rhombohedral Ca4PtAgAu2 (space group R-3m) by r2SCAN -> reflectance at a wavelength of 450 nm 46 %, reflectance at a wavelength of 550 nm 63 %, reflectance at a wavelength of 633 nm 56 %, reflectance at a wavelength of 650 nm 53 %
orthorhombic Sr2IrSn6 (space group Amm2) by r2SCAN -> reflectance at a wavelength of 450 nm 45 %, reflectance at a wavelength of 550 nm 49 %, reflectance at a wavelength of 633 nm 54 %, reflectance at a wavelength of 650 nm 55 %
hexagonal Ca5Bi3O12 (space group P-62m) by r2SCAN -> reflectance at a wavelength of 450 nm 18 %, reflectance at a wavelength of 550 nm 13 %, reflectance at a wavelength of 633 nm 11 %, reflectance at a wavelength of 650 nm 10 %
tetragonal Pd2Be (space group I4/mmm) by r2SCAN -> reflectance at a wavelength of 450 nm 56 %, reflectance at a wavelength of 550 nm 59 %, reflectance at a wavelength of 633 nm 59 %, reflectance at a wavelength of 650 nm 60 %
orthorhombic Er3Pt2Ga9 (space group Immm) by r2SCAN -> reflectance at a wavelength of 450 nm 56 %, reflectance at a wavelength of 550 nm 56 %, reflectance at a wavelength of 633 nm 57 %, reflectance at a wavelength of 650 nm 57 %
Zr3PdPt2In3 (space group P-62m) by r2SCAN -> reflectance at a wavelength of 450 nm 48 %, reflectance at a wavelength of 550 nm 57 %, reflectance at a wavelength of 633 nm 57 %, reflectance at a wavelength of 650 nm 57 %
tetragonal Mg3Pt12Zn (space group P4/mmm) by r2SCAN -> reflectance at a wavelength of 450 nm 66 %, reflectance at a wavelength of 550 nm 67 %, reflectance at a wavelength of 633 nm 63 %, reflectance at a wavelength of 650 nm 64 %
ScZn2Si (space group P4/mmm) by r2SCAN -> reflectance at a wavelength of 450 nm 63 %, reflectance at a wavelength of 550 nm 63 %, reflectance at a wavelength of 633 nm 58 %, reflectance at a wavelength of 650 nm 57 %